{"compound": "α-Si3N4", "space_group": "P31c", "system": "Cr on Si's site", "method": "the study of a defect (r2SCAN, along one configuration coordinate)", "full width at half height of the defect luminescence band at room temperature [eV]": 0.68, "defect electron-phonon coupling strength (Huang-Rhys S)": 8.6}
{"compound": "magnesium heptaboride", "space_group": "Imma, no. 74", "system": "Cu at the Mg position", "method": "the study of a defect (r2SCAN, along one configuration coordinate)", "full width at half height of the defect luminescence band at room temperature [eV]": 0.36, "defect electron-phonon coupling strength (Huang-Rhys S)": 4.3}
{"compound": "AlInP₂", "space_group": "P-4m2, no. 115", "system": "Ag at the In position", "method": "the study of a defect (r2SCAN, along one configuration coordinate)", "full width at half height of the defect luminescence band at room temperature [eV]": 0.23, "defect electron-phonon coupling strength (Huang-Rhys S)": 4.5}
{"compound": "V₂Zn₄O₉", "space_group": "P2₁, no. 4", "system": "Bi at the vanadium position", "method": "the study of a defect (r2SCAN, along one configuration coordinate)", "full width at half height of the defect luminescence band at room temperature [eV]": 0.61, "defect electron-phonon coupling strength (Huang-Rhys S)": 20.5}
{"compound": "SnV4O12", "space_group": "C2", "system": "Mn on V's site", "method": "the study of a defect (r2SCAN, along one configuration coordinate)", "full width at half height of the defect luminescence band at room temperature [eV]": 0.63, "defect electron-phonon coupling strength (Huang-Rhys S)": 8.0}
{"compound": "Al₇YN₈", "space_group": "Cm, no. 8", "system": "Mn at the Y position", "method": "the study of a defect (r2SCAN, along one configuration coordinate)", "full width at half height of the defect luminescence band at room temperature [eV]": 0.57, "defect electron-phonon coupling strength (Huang-Rhys S)": 9.3}
{"compound": "rhombohedral C60 polymer (carbon)", "space_group": "R-3m, no. 166", "system": "Ge substitutional", "method": "the study of a defect (r2SCAN+rVV10, along one configuration coordinate)", "full width at half height of the defect luminescence band at room temperature [eV]": 0.28, "defect electron-phonon coupling strength (Huang-Rhys S)": 2.6}
{"compound": "Ga₂Ag₂Se₃S", "space_group": "C2, no. 5", "system": "Pd at the Ga position", "method": "the study of a defect (r2SCAN, along one configuration coordinate)", "full width at half height of the defect luminescence band at room temperature [eV]": 0.30, "defect electron-phonon coupling strength (Huang-Rhys S)": 21.8}
{"compound": "C5H7ON3S·3H2O", "space_group": "P-1", "system": "Cr on C's site", "method": "the study of a defect (r2SCAN+rVV10, along one configuration coordinate)", "full width at half height of the defect luminescence band at room temperature [eV]": 0.65, "defect electron-phonon coupling strength (Huang-Rhys S)": 13.4}
{"compound": "Ag2S3", "space_group": "Fdd2", "system": "Ge on S's site", "method": "the study of a defect (r2SCAN+rVV10, along one configuration coordinate)", "full width at half height of the defect luminescence band at room temperature [eV]": 0.25, "defect electron-phonon coupling strength (Huang-Rhys S)": 7.7}
{"compound": "Ba3TaAs3O", "space_group": "Pnma", "system": "Os on Ta's site", "method": "the study of a defect (r2SCAN+rVV10, along one configuration coordinate)", "full width at half height of the defect luminescence band at room temperature [eV]": 0.29, "defect electron-phonon coupling strength (Huang-Rhys S)": 9.0}
{"compound": "Ga₂Cu₂Te₃S", "space_group": "C2, no. 5", "system": "Co at the Cu position", "method": "the study of a defect (r2SCAN+rVV10, along one configuration coordinate)", "full width at half height of the defect luminescence band at room temperature [eV]": 0.21, "defect electron-phonon coupling strength (Huang-Rhys S)": 7.8}
{"compound": "Sr2HfO4", "space_group": "P42/ncm", "system": "In on Sr's site", "method": "the study of a defect (r2SCAN, along one configuration coordinate)", "full width at half height of the defect luminescence band at room temperature [eV]": 0.71, "defect electron-phonon coupling strength (Huang-Rhys S)": 39.1}
{"compound": "Ti₂ZrPb₃O₉", "space_group": "Pmm2, no. 25", "system": "Mn at the Zr position", "method": "the study of a defect (r2SCAN, along one configuration coordinate)", "full width at half height of the defect luminescence band at room temperature [eV]": 0.67, "defect electron-phonon coupling strength (Huang-Rhys S)": 17.8}
{"compound": "wurtzite-stannite HgCu₂SiS₄", "system": "Fe at the Cu position", "method": "the study of a defect (r2SCAN, along one configuration coordinate)", "full width at half height of the defect luminescence band at room temperature [eV]": 0.21}
{"compound": "Cu6Zn3Sn3Se4S8", "space_group": "Cm", "system": "Pt on Cu's site", "method": "the study of a defect (r2SCAN, along one configuration coordinate)", "full width at half height of the defect luminescence band at room temperature [eV]": 0.17}
{"compound": "Bi₂SrO₄", "space_group": "C2/m, no. 12", "system": "Ge at the Bi position", "method": "the study of a defect (r2SCAN+rVV10, along one configuration coordinate)", "full width at half height of the defect luminescence band at room temperature [eV]": 0.62, "defect electron-phonon coupling strength (Huang-Rhys S)": 25.8}
{"compound": "pyrochlore-type scandium disilicate", "system": "N at the O position", "method": "the study of a defect (r2SCAN, along one configuration coordinate)", "full width at half height of the defect luminescence band at room temperature [eV]": 0.79, "defect electron-phonon coupling strength (Huang-Rhys S)": 20.4}
{"compound": "SnS2", "space_group": "Fd-3m", "system": "P on S's site", "method": "the study of a defect (r2SCAN, along one configuration coordinate)", "full width at half height of the defect luminescence band at room temperature [eV]": 0.35, "defect electron-phonon coupling strength (Huang-Rhys S)": 17.8}
{"compound": "silicon diselenide", "space_group": "P2₁/c, no. 14", "system": "Pb at the Se position", "method": "the study of a defect (r2SCAN+rVV10, along one configuration coordinate)", "full width at half height of the defect luminescence band at room temperature [eV]": 0.38, "defect electron-phonon coupling strength (Huang-Rhys S)": 22.4}
{"compound": "β-gallium(III) selenide", "system": "Zn at the Ga position", "method": "the study of a defect (r2SCAN, along one configuration coordinate)", "full width at half height of the defect luminescence band at room temperature [eV]": 0.27, "defect electron-phonon coupling strength (Huang-Rhys S)": 8.6}
{"compound": "Zn₄MgTe₅", "space_group": "P3m1, no. 156", "system": "Ag at the Mg position", "method": "the study of a defect (r2SCAN+rVV10, along one configuration coordinate)", "full width at half height of the defect luminescence band at room temperature [eV]": 0.28, "defect electron-phonon coupling strength (Huang-Rhys S)": 8.4}
{"compound": "Cu3In2GaSe6", "space_group": "C2", "system": "Cr on Cu's site", "method": "the study of a defect (r2SCAN, along one configuration coordinate)", "full width at half height of the defect luminescence band at room temperature [eV]": 0.14}
{"compound": "Li4TaNb3O12", "space_group": "R3", "system": "Ti on Nb's site", "method": "the study of a defect (r2SCAN, along one configuration coordinate)", "full width at half height of the defect luminescence band at room temperature [eV]": 0.72, "defect electron-phonon coupling strength (Huang-Rhys S)": 21.5}